DFT results

amorphous InGaZnO4 (cooled at 3 K/ps), Zn atom (bonded to 4 O; to 5 O without the defect; 3.26 Å from the defect) at interstitial H (charge -1; as H on metal; nearest metals Zn at 1.7 Å, Ga at 1.8 Å, Ga at 3.0 Å, Zn at 3.3 Å and Ga at 3.3 Å) | LAK on r2SCAN geometries (remark: such values missed their lab check; a learned potential made the glass; usually not the lowest form at this charge; includes a lasting rearrangement of the glass) | zinc-67 quadrupolar coupling C_Q 21.7 MHz